{"formula": "cadmium–lanthanum neutral-atom pair in isolation", "case": "lowest-lying state found, classical elastic scattering, repulsive part of the interaction, vs. relative kinetic energy", "xc": "scalar-relativistic LDA", "remark": "not checked against measurements", "momentum transfer cross-section σmt at a collision energy of 100 eV [Å²]": 5.52, "momentum transfer cross-section σmt at a collision energy of 300 eV [Å²]": 3.54, "momentum transfer cross-section σmt at a collision energy of 1000 eV [Å²]": 2.04, "momentum transfer cross-section σmt at a collision energy of 3000 eV [Å²]": 1.11}
{"formula": "gas-phase reaction MoCpMe(CO)3 → MoCp(CO)3 + Me", "xc": "a collision-limit estimate on CCSD(T)//PBE0-D3(BJ)", "remark": "not checked against measurements", "upper-bound log10 k(p→∞) at 200 °C, with k in s⁻¹": -3.0, "upper-bound log10 k(p→∞) at 300 °C, with k in s⁻¹": 0.7, "upper-bound log10 k(p→∞) at 400 °C, with k in s⁻¹": 3.4}
{"formula": "amorphous In-Ga-Zn oxide (In:Ga:Zn = 1:3:6)", "case": "O atom (neighbours Ga at 1.87 Å (which has 3 O), Zn at 1.89 Å (3 O), Zn at 1.91 Å (4 O); 2.96 Å from the defect) at an O vacancy (charge +1; the missing O was bonded to 1 Ga and 3 Zn; nearest metals Zn at 1.8 Å, Ga at 1.8 Å, Zn at 2.4 Å, Zn at 2.7 Å and Zn at 3.3 Å)", "xc": "LAK on r2SCAN geometries", "remark": "a learned potential made the glass; this form is never the stable one in HSE06", "s-orbital spin population in the atom's PAW sphere [electrons]": 0.006, "p component of the local spin magnetization in the PAW sphere [electrons]": 0.047}
{"formula": "B19 AuCd", "xc": "r2SCAN+SOC", "remark": "not checked against measurements", "ħ²ω_p² (Drude, E ∥ a) [eV²]": 81.1, "(ħω_p,b)² [eV²]": 75.1, "(ħω_p,c)² [eV²]": 71.9}